Within r²SCAN, a vanadium-for-Hf substitution in NaBiHf2O6 (C2/m, No. 12) (1 in 6) (remark: doubtful) is found to have a substitution energy of 2.4 eV.
Within HSE06, a Sb-for-Pb substitution (next to 6 S) in MgPb3S2Se2 (R3m, No. 160) (1 in 12) (remark: doubtful: it includes the strain energy of another functional's geometry) is found to have a substitution energy of 1.7 eV.
A S-for-N substitution in PdCu3N (Pm-3m, No. 221) (1 in 8) was studied in rev-vdW-DF2 (remark: doubtful: it includes the strain energy of another functional's geometry), where its substitution energy equals 1.1 eV.
A Sn-for-Sb substitution (4-fold site) in Sr2Ir4InSb3 (C222, No. 21) (1 in 9) was studied in SOGGA11 (remark: doubtful: it includes the strain energy of another functional's geometry), where its substitution energy equals 0.1 eV.
Sb substituting for Si (site 4 of 4) in Hf2PdNiSi4 (Pm) (1 in 16) was studied in GGA-PBEsol, where its substitution energy equals 0.6 eV.
Within mBEEF, a Ta-for-vanadium substitution in palmierite-type Sr3V2O8 (1 in 4) (remark: doubtful: it includes the strain energy of another functional's geometry) is found to have a substitution energy of -0.6 eV.
A Na-for-Ba substitution in BaCuSi2P3 (P21/m, No. 11) (1 in 6) was studied in r²SCAN (remark: doubtful), where its substitution energy equals 2.7 eV.
A Na-for-Ag substitution in chalcopyrite AgAlS2 (1 in 10) was studied in HSE06, where its substitution energy equals -1.7 eV.
Within r²SCAN, an I-for-Se substitution (next to 2 Cd and 2 Mg) in MgCd2SeTe2 (P1, No. 1) (1 in 6) is found to have a substitution energy of 1.5 eV.
Within vdW-DF3-opt2, a Ca-for-Sr substitution in Sr2AgAuO4 (C2/m, No. 12) (1 in 6) (remark: doubtful: it includes the strain energy of another functional's geometry) is found to have a substitution energy of -0.1 eV.
Within HSE06, a P-for-N substitution (site 2 of 2) in Nb8CN3 (P-3m1, No. 164) (1 in 12) is found to have a substitution energy of 2.5 eV.
Within r²SCAN, a Sb-for-Ge substitution (site 3 of 3) in Ca2TaPt3Ge4 (C222, No. 21) (1 in 12) is found to have a substitution energy of 0.2 eV.